Th4N4Br3Cl in I4mm was studied in PET-MAD-S 1.6 (machine-learned potential), where its compression modulus equals 56 GPa.

Within PBEsol, Ca2La2Ag2SeS5 in Cm is found to have a compression modulus of 54 GPa.

MgPb2Br5Cl in Cm was studied in PET-OMat-S (machine-learned potential), where its compression modulus equals 7 GPa.

Within PBEsol, MgSnS2 in P3m1 is found to have a compression modulus of 51 GPa.

Within PET-OMat-S (machine-learned potential), NaBaSb in P4/nmm is found to have a compression modulus of 25 GPa.

Within PBEsol, Y3Fe2Mg in P4/mmm is found to have a compression modulus of 54 GPa.

Within PBEsol, Ga5P2As2Sb in I-4m2 is found to have a compression modulus of 70 GPa.

Within MACE-MPA-0+D3(BJ) (machine-learned potential), MgCdZn3S5 in R3m is found to have a compression modulus of 69 GPa.

AlInP2 in Cm was studied in PBEsol, where its compression modulus equals 76 GPa.

Sr2Ag4AlPbGe2 in C2 was studied in PBEsol, where its compression modulus equals 64 GPa.

TiCr2SiC4 in P3m1 was studied in SevenNet-0 (machine-learned potential) (remark: doubtful: it relaxed to a cell whose proportions differ from the given one's by over 8%), where its compression modulus equals 226 GPa.

Within PET-OMAD-S (machine-learned potential), Cd7S2Se2Te3 in C2/m is found to have a compression modulus of 60 GPa.